Simulation summary

PET-OMat-S (machine-learned potential) gives V2Ca2SrO8 in C2/m a maximum zone-centre phonon frequency ω_max of the modelled cell of 856.1 cm-1.
PET-OMat-S (machine-learned potential) predicts that WMoO6 in P4mm has a maximum zone-centre phonon frequency ω_max of the modelled cell of 962.6 cm-1.